Calculated properties

- L12 TiIr<sub>3</sub> (Pm-3m), Mn at the Ir position, site fraction 1/24: r2SCAN density of states within about 0.4 eV of the Fermi level 0.688 states/eV per atom, spin polarisation near the Fermi level -0.59 %, net spin moment of the cell 3.08 μB, largest spin moment on one atom 3.515 μB
- tetragonal Ba<sub>2</sub>SrAu (P4/mmm), neutral missing Au atom, 32-site supercell: r2SCAN density of states within about 0.4 eV of the Fermi level 1.044 states/eV per atom
- Nb2MoVS8 (P-6m2): rVV10 density of states within about 0.4 eV of the Fermi level 0.479 states/eV per atom, spin polarisation near the Fermi level -8.33 %, shear modulus (Hill average) 25.33 GPa, Young's modulus (Hill average) 65.44 GPa, elastic constant C11 172.6 GPa, elastic constant C12 56.90 GPa
- tetragonal RhPdCu<sub>6</sub> (P4/mmm), neutral missing Pd atom, 32-site supercell: PBEsol density of states within about 0.4 eV of the Fermi level 0.707 states/eV per atom
- hexagonal LaNiGa (P6<sub>3</sub>/mmc), neutral missing Ni atom, 24-site supercell: r2SCAN+rVV10 density of states within about 0.4 eV of the Fermi level 0.962 states/eV per atom
- tetragonal AgCu<sub>2</sub>TiS<sub>4</sub> (I-42m), Sb at the S position, site fraction 1/16: r2SCAN+rVV10+SOC density of states within about 0.4 eV of the Fermi level 0.558 states/eV per atom
- orthorhombic Mn<sub>13</sub>Fe<sub>3</sub> (Amm2): PBEsol (remark: doubtful: two programs disagree under PBEsol) density of states within about 0.4 eV of the Fermi level 1.230 states/eV per atom
- orthorhombic Ba<sub>3</sub>Ga<sub>2</sub>Si<sub>2</sub> (Immm), neutral missing Si atom, 35-site supercell: HSE06 density of states within about 0.4 eV of the Fermi level 0.384 states/eV per atom
- awaruite (Ni<sub>3</sub>Fe), Ga at the Fe position, site fraction 1/8: LDA density of states within about 0.4 eV of the Fermi level 0.949 states/eV per atom, spin polarisation near the Fermi level -50.50 %, net spin moment of the cell 32.63 μB, largest spin moment on one atom 2.756 μB
- trigonal Nb<sub>2</sub>W<sub>2</sub>Mo<sub>3</sub>C<sub>7</sub> (P3m1), Ag at the Mo position (site 2 of 3), x_Ag = 16.7%: PBEsol density of states within about 0.4 eV of the Fermi level 0.359 states/eV per atom
- yuanjiangite (AuSn), Y at the Au position, site fraction 1/16: r2SCAN density of states within about 0.4 eV of the Fermi level 0.369 states/eV per atom
- cubic RuRhAlSi (F-43m), neutral Ru antisite on the Al site, 32-site supercell: AM05 density of states within about 0.4 eV of the Fermi level 0.494 states/eV per atom
- hexagonal Mg<sub>4</sub>In<sub>3</sub> (P6<sub>3</sub>/m), Ag at the Mg position (next to 9 In and 3 Mg), site fraction 1/16: rev-vdW-DF2 density of states within about 0.4 eV of the Fermi level 0.388 states/eV per atom
- tetragonal Ti<sub>2</sub>IrGe<sub>2</sub> (P4/mnc), neutral missing Ir atom, 40-site supercell: HSE06 density of states within about 0.4 eV of the Fermi level 0.508 states/eV per atom
- Y2Rh3Ge (R-3m): r2SCAN+SOC density of states within about 0.4 eV of the Fermi level 0.509 states/eV per atom
- trigonal SrMgAl<sub>4</sub> (P-3m1): LDA (remark: doubtful) density of states within about 0.4 eV of the Fermi level 0.503 states/eV per atom
- triclinic Sn<sub>6</sub>As<sub>2</sub>Se<sub>3</sub>S (P-1), neutral missing Se atom (site 2 of 2), 36-site supercell: r2SCAN density of states within about 0.4 eV of the Fermi level 0.302 states/eV per atom
- tetragonal AgCu<sub>2</sub>Zn<sub>3</sub> (P4/mmm): r2SCAN+rVV10 density of states within about 0.4 eV of the Fermi level 0.217 states/eV per atom
- trigonal InAl<sub>5</sub>N<sub>5</sub>P (P3m1): PBEsol density of states within about 0.4 eV of the Fermi level 0.056 states/eV per atom
- hexagonal BaHf<sub>3</sub>N<sub>4</sub> (P6<sub>3</sub>/mmc), Bi at the Hf position (site 2 of 2), site fraction 1/18: optPBE-vdW density of states within about 0.4 eV of the Fermi level 0.267 states/eV per atom
- monoclinic MgPt<sub>5</sub>Pd<sub>2</sub> (C2/m), Ni at the Pd position, site fraction 1/8: PBEsol density of states within about 0.4 eV of the Fermi level 1.021 states/eV per atom
- cubic PuGe<sub>3</sub> (Pm-3m), Si at the Ge position, x_Si = 8.33%: PBEsol (remark: not the ground state) density of states within about 0.4 eV of the Fermi level 1.466 states/eV per atom, spin polarisation near the Fermi level 61.66 %, net spin moment of the cell 19.46 μB, largest spin moment on one atom 4.566 μB
- Mn2Fe4Pt3Ni3 (P4mm), Cu substituting for Ni (site 3 of 3), 16.7% Cu: rMS-RPBEl density of states within about 0.4 eV of the Fermi level 0.678 states/eV per atom, spin polarisation near the Fermi level -44.55 %, net spin moment of the cell 43.93 μB, largest spin moment on one atom 3.667 μB
- tetragonal LaCu<sub>2</sub>GeSi (I4mm), Bi at the Si position, site fraction 1/5: r2SCAN density of states within about 0.4 eV of the Fermi level 0.243 states/eV per atom